[r²SCAN+rVV10] monoclinic Al2BaS6Sn [C2/c]: electron mass 13° off the a-axis = 0.27 m_0, me* perpendicular to that axis = 0.52 m_0
[r2SCAN] trigonal Ge2K2O7Pb2 [P-3]: electron mass m* in the basal (ab) plane = 0.48 m_0, electron mass parallel to the c-axis = 1.1 m_0
[r2SCAN] GaTaO4 [Pnc2]: electron effective mass along [100] = 0.76 m_0, electron mass parallel to the c-axis = 1.7 m_0, electron effective mass along [010] = 4.7 m_0
[r²SCAN+U] BaCuCrF7 [C2]: electron effective mass along [010] = 13 m_0, electron mass parallel to the c-axis = 23 m_0
[r²SCAN+rVV10] triclinic Br2N3S2V [P-1]: electron effective mass along an axis tilted 10 degrees from [101] = 4.6 m_0, electron effective mass along an axis tilted 15 degrees from [1−10] = 14 m_0, electron effective mass along an axis tilted 9 degrees from [11−1] = 22 m_0
[r2SCAN] rhombohedral AcF6Ga [R-3m]: electron mass m* in the basal (ab) plane = 0.50 m_0, electron mass parallel to the c-axis = 0.47 m_0
[r2SCAN] NaC3O3 [Fddd]: electron mass parallel to the c-axis = 1.8 m_0, electron effective mass along [100] = 2.4 m_0, electron effective mass along [010] = 3.4 m_0
[r²SCAN+rVV10] tetragonal CoCs5O2Te [P4/mmm]: electron mass m* in the basal (ab) plane = 1.5 m_0, electron mass parallel to the c-axis = 0.55 m_0
[r2SCAN] orthorhombic GaS6Y3 [Cmc21]: electron effective mass along [100] = 0.62 m_0, electron effective mass along [010] = 1.1 m_0, electron mass parallel to the c-axis = 1.1 m_0
[r²SCAN+rVV10] rhombohedral Pb3S8SnSr3 [R-3m]: electron mass m* in the basal (ab) plane = 0.43 m_0, electron mass parallel to the c-axis = 0.68 m_0
[r2SCAN] tetragonal AlGaNa2O4 [I-4]: electron mass m* in the basal (ab) plane = 0.42 m_0, electron mass parallel to the c-axis = 0.39 m_0
[r2SCAN] rhombohedral Al3F12K2Tl [R-3m]: electron mass m* in the basal (ab) plane = 1.6 m_0, electron mass parallel to the c-axis = 2.8 m_0